Calculated properties

| Compound | System | Theory | Remark | Result |
|---|---|---|---|---|
| melt-quenched amorphous InGaZnO4 (quench rate 270 K/ps) | Zn atom (bonded to 4 O; 3.94 Å from the defect) at an O vacancy (charge 0; the missing O was bonded to 2 Ga and 1 Zn; nearest metals Zn at 1.6 Å, Ga at 1.8 Å, Ga at 1.8 Å, Zn at 3.2 Å and In at 3.4 Å) | r²SCAN | such values missed their lab check; a learned potential made the glass | zinc-67 quadrupolar coupling C_Q -18.9 MHz; quadrupolar asymmetry 0.74 |
| amorphous indium-zinc oxide (1:3 In:Zn) | Zn atom (bonded to 5 O; 3.69 Å from the defect) at an O vacancy (charge 0; the missing O was bonded to 2 In and 2 Zn; nearest metals In at 1.4 Å, Zn at 2.1 Å, In at 2.7 Å, Zn at 3.2 Å and Zn at 3.3 Å) | r²SCAN | such values missed their lab check; a learned potential made the glass; includes a lasting rearrangement of the glass | zinc-67 quadrupolar coupling C_Q -18.3 MHz; quadrupolar asymmetry 0.43 |
| amorphous mixed oxide of indium, gallium and zinc in the atomic proportions 4:1:1 | Zn atom (bonded to 5 O; 3.37 Å from the defect) at interstitial H (charge +1; as a hydroxyl; nearest metals Zn at 2.4 Å, In at 2.5 Å, In at 2.6 Å, In at 2.7 Å and In at 2.7 Å) | HSE06 on r2SCAN geometries | such values missed their lab check; a learned potential made the glass | zinc-67 quadrupolar coupling C_Q 41.0 MHz |